Hf24SnGe7O64 (space group P-42m)
functional: r2SCAN meta-GGA
ρ_calc: 9.45 g/cm3
E_hull (compound itself excluded from the hull): 21 meV per atom
cohesive energy: 7.10 eV per atom

ordered Mg₀.₂Hg₀.₈Te (space group No. 119)
functional: r2SCAN meta-GGA
formation energy per atom: -0.37 eV per atom

In₁₇Mo₃O₃₆Sb (space group No. 1)
functional: HSE06 hybrid DFT
computed band-gap energy: 2.00 eV

CuPS3 (space group P42/mnm)
functional: r2SCAN+rVV10
bulk modulus: 34 GPa